CoCr3(PO4)4 (Pm) by r2SCAN+U -> onset of opposite-spin states below the top of the valence band 0.89 eV, opposite-spin CBM relative to the overall CBM 2.83 eV
hexagonal RbNpS<sub>2</sub> (P6<sub>3</sub>/mmc) by r2SCAN+rVV10 -> onset of opposite-spin states below the top of the valence band 2.36 eV, opposite-spin CBM relative to the overall CBM 0.49 eV
orthorhombic Cr<sub>2</sub>S<sub>2</sub>IBr (Pmm2) by r2SCAN+rVV10 -> onset of opposite-spin states below the top of the valence band 0.15 eV, opposite-spin CBM relative to the overall CBM 1.05 eV
CsLiPuS3 (P21/m) by r2SCAN+rVV10 -> onset of opposite-spin states below the top of the valence band 0.56 eV, opposite-spin CBM relative to the overall CBM 1.25 eV
triclinic Li<sub>6</sub>MnFe<sub>3</sub>(PO<sub>4</sub>)<sub>6</sub> (P1) by r2SCAN+U -> onset of opposite-spin states below the top of the valence band 0.50 eV, opposite-spin CBM relative to the overall CBM 0.77 eV
UK3Br6 (No. 14) by r2SCAN+U -> onset of opposite-spin states below the top of the valence band 2.55 eV, opposite-spin CBM relative to the overall CBM 0.11 eV
triclinic C<sub>10</sub>H<sub>8</sub>Cl<sub>2</sub>CuN<sub>2</sub> (P-1) by r2SCAN+rVV10 -> onset of opposite-spin states below the top of the valence band 0.26 eV, opposite-spin CBM relative to the overall CBM 0.51 eV
triclinic (NH<sub>4</sub>)<sub>2</sub>Cu<sub>2</sub>P<sub>6</sub>O<sub>18</sub>·8H<sub>2</sub>O (P-1) by r2SCAN+U+rVV10 -> onset of opposite-spin states below the top of the valence band 0.35 eV, opposite-spin CBM relative to the overall CBM 2.49 eV